Task: estimate the DFT-PBE result for the (110) Se₂Si surface (space group I4̄2d, no. 122) (6.0 Å film).
Answer: ionization energy 6.12 eV

Task: estimate the DFT (LDA) result for the (010) surface of InAl3AsBi3 (space group Cm) (11.1 Å film).
Answer: ionization energy 4.70 eV

Task: estimate the HSE06@PBE result for the (001) surface of HfZrO4 (space group P21) (5.2 Å film).
Answer: ionization energy 5.79 eV

Q: What does hybrid DFT (HSE06) give for the (101̄0) wurtzite CdSe surface (space group P6₃mc, no. 186) (3.7 Å film)?
A: The ionization energy is 6.10 eV.
Measurements on CdSe (wurtzite, P63mc) find an ionisation energy of 6.62 eV (photothreshold).